Computed values

ωB97M-V/SMD//B3LYP-D4 run on the second intermediate in the aqueous cleavage of the Si-Ge bond of Si(GeH3)(OH)2-GeH3 (a cluster model of SiGe) by NH2O⁻, 3 further explicit waters, etchant at 1 mol/L, associative path; at this point: with the bond broken and a new group on the center finished: IAO charge on the central Si atom = 1.54 e, IAO atomic charge on the departing Ge atom = -0.38 e
ωB97M-V/SMD//B3LYP-D4 run on the second intermediate in the aqueous cleavage of the Si-Si bond of SiH(GeH3)(SiH3)-SiH3 (a cluster model of SiGe) by F⁻, 3 further explicit waters, etchant at 1 mol/L, associative path; at this point: with the bond broken and a new group on the center finished: IAO charge on the central Si atom = 0.76 e, IAO atomic charge on the departing Si atom = -0.29 e, Wiberg bond index of the newly formed Si–F bond = 0.52
ωB97M-V/SMD//B3LYP-D4 run on second intermediate in the aqueous cleavage of the Si-Si bond of Si(SiH3)2(OH)-SiH3 (a cluster model of silicon) by OH⁻ with N(CH3)4⁺, 3 further explicit waters, etchant at 1 mol/L, its parts already together, associative path; at this point: with the bond broken and a new group on the center finished: IAO charge on the central Si atom = 1.05 e, IAO atomic charge on the departing Si atom = -0.26 e
ωB97M-V/SMD//B3LYP-D4 run on the second intermediate in the aqueous cleavage of the Si-Si bond of Si(SiH3)F2-SiH3 (a cluster model of silicon) by water (helped by F⁻), 3 further explicit waters, etchant at 1 mol/L, associative path; at this point: with the bond broken and a new group on the center finished: IAO charge on the central Si atom = 1.64 e, IAO atomic charge on the departing Si atom = -0.26 e, Wiberg bond index of the newly formed Si–O bond = 0.79
ωB97M-V/SMD//B3LYP-D4 run on second saddle point on the path by which water cleaves the Si–Ge bond of the SiGe model compound Si(GeH3)3-GeH3 in aqueous solution, 3 further explicit waters, in pure water, direct path with no adduct; at this point: 2 H transfers finished: IAO charge on the central Si atom = 0.62 e, IAO atomic charge on the departing Ge atom = -0.11 e
ωB97M-V/SMD//B3LYP-D4 run on third transition state in the aqueous cleavage of the Si-Ge bond of SiH(OH)2-GeH3 (a cluster model of SiGe) by water, 3 further explicit waters, in pure water, associative path; at this point: H transfer finished: IAO charge on the central Si atom = 1.68 e, IAO atomic charge on the departing Ge atom = -0.34 e